Calculated properties

| Compound | Symmetry | Case | Theory | QTAIM atomic charge of Hf in the ground state [e] |
|---|---|---|---|---|
| hexagonal La2O3 | P-3m1 | H interstitial paired with a Hf-on-La substitution, charge 0, on the O site with 4 La at 2.37 to 2.45 Å, atom: Hf with 6 O at 2.09 to 2.18 Å, part of the defect | r²SCAN | 2.59 |